Computed values

We ran MS1 on HfRuNi4 [F-43m] (remark: doubtful: it includes the strain energy of another functional's geometry) and found that its E_form is -0.28 eV/atom. When Ge [C2/m] is calculated with GGA-PBEsol (remark: doubtful: the gap is so narrow that the bands may be crossed or inverted), the computed minimum vertical band gap is 0.136 eV. We ran LDA on half-Heusler MgCuSb (+1.5% biaxial strain parallel to (001)) (remark: without LO-TO splitting) and found that its maximum zone-center phonon frequency (no LO-TO splitting) is 219 1/cm. We ran r²SCAN+rVV10 on MgMn2C [R3m] and found that its total magnetic moment per atom is 1.20 Bohr magnetons per atom. We ran HSE on CoAl2 [I4/mmm] (remark: doubtful: a missing or small moment may come from starting with too little spin, or none) and found that its electronic density of states near the Fermi level (within about 0.2 eV) is 0.312 states/eV per atom and its Fermi-surface average of v_F is 4.929 10⁵ m/s. We ran PET-OMat-S (machine-learned potential) on PdGe4 [P3121] and found that its C44 is 25.09 GPa, its Hill-averaged Poisson ratio is 0.379, its longitudinal acoustic velocity (polycrystalline average) is 3.886 km s⁻¹, its polycrystalline transverse sound velocity is 1.717 km s⁻¹ and its Debye characteristic temperature from elastic data is 216.1 K. We ran AM05 on Li2InGaSe2Te2 [P1] and found that its electron effective mass is 0.15 m₀. When Li3AgH4Se4 [P2] is calculated with GGA-PBEsol, the lowest Γ-point phonon frequency excluding acoustic modes (imaginary reported as negative) is 44.51 1/cm, the average high-frequency dielectric constant is 4.358 and the directionally averaged long-wavelength refractive index is 2.087. We ran MACE-MPA-0 (machine-learned potential) on SrPbHf2O6 [Pmma] (Pmma order with 67% unlike pairs) and found that its volume per atom is 14.1 Å^3/atom. We ran GGA-PBEsol on a 2D slab of Ta2MoS6 and found that its work function Φ is 5.99 eV. We ran GGA-PBEsol on In2CoSn [P63/mmc] and found that its theoretical density is 8.486 g cm⁻³, its average distance from each atom to its closest neighbor is 2.710 Å, its a is 4.635 Å, its lattice parameter c is 8.568 Å and its mean distance d_avg of the 11 nearest atoms from the In site is 3.014 Å. When Mn2CoN [P-6m2] is calculated with RPA@PBEsol (remark: doubtful: it includes the strain energy of another functional's geometry), the E_form is -0.13 eV/atom. When D022 TaPd3 [I4/mmm] (at 20 GPa) is calculated with r²SCAN-L, the electronic density of states near the Fermi level (within about 0.2 eV) is 0.340 states/eV per atom and the Fermi-surface average of v_F is 5.533 10⁵ m/s. When Ca2VO3 [Immm] is calculated with LDA, the max. atomic spin moment m_s is 2.422 Bohr magnetons. We ran LDA (VWN) on Mg2GdNi9 [R-3m] and found that its electronic density of states near the Fermi level (within about 0.4 eV) is 1.076 states/eV per atom and its max. atomic spin moment m_s is 6.917 Bohr magnetons. When YPd5Al4 [P4/mmm] (+0.75% [100] uniaxial strain) is calculated with GGA-PBEsol (remark: doubtful: the k-mesh, or the interpolation on it, may be too coarse), the E(ε) − E(0) is 0.334 meV per atom and the uniaxial stress (+ tensile, − compressive) is 0.798 GPa. When MgIn2HfO6 [R-3] is calculated with SevenNet-l3i5 (machine-learned potential) (remark: doubtful: the cells may differ in a second way, such as a distortion that only some of them made, so their differences needn't come from the stated change), the bulk modulus B is 127 GPa. We ran EAM (force field) on Co5Al7 [Amm2] and found that its volume per atom is 14.2 Å^3/atom. When Rb2LiAsF6 [Fm-3m] is calculated with GGA-PBEsol, the volume per atom is 14.6 Å^3/atom. When Ti5Pb4 [I4/mmm] is calculated with MACE-MPA-0 (machine-learned potential), the G_H is 40.11 GPa, the Hill-averaged Young's modulus is 104.4 GPa, the C11 is 119.5 GPa, the C12 is 68.79 GPa, the C13 is 72.48 GPa and the C33 is 122.2 GPa. When Ag2Te3 [Fdd2] is calculated with WC, the electronic density of states near the Fermi level (within about 0.2 eV) is 0.123 states/eV per atom. We ran HSE on Ba2Au5BiSb2 [P-4m2] (remark: doubtful: it includes the strain energy of another functional's geometry) and found that its E_form is -0.45 eV/atom. When Hf2Re3Fe [R-3m] is calculated with MACE-MPA-0 (machine-learned potential), the C44 is 70.39 GPa, the Hill-averaged Poisson ratio is 0.340, the longitudinal acoustic velocity (polycrystalline average) is 4.638 km s⁻¹, the polycrystalline transverse sound velocity is 2.286 km s⁻¹ and the Debye characteristic temperature from elastic data is 299.2 K. When Nb3Se [Pm-3n] is calculated with WC, the electronic density of states near the Fermi level (within about 0.2 eV) is 0.562 states/eV per atom.